Computed values

Q: What does r2SCAN meta-GGA give for the V-Mn-Ru compound V5Mn4Ru (P4/mmm)?
A: The wavelength (dip in reflectance) is 490 nm and the reflectance (dip in reflectance) is 49 %.

Task: estimate the r2SCAN meta-GGA result for the Ni-Sn compound Ni5Sn7 (I4mm).
Answer: wavelength (dip in reflectance) 440 nm and reflectance (dip in reflectance) 49 %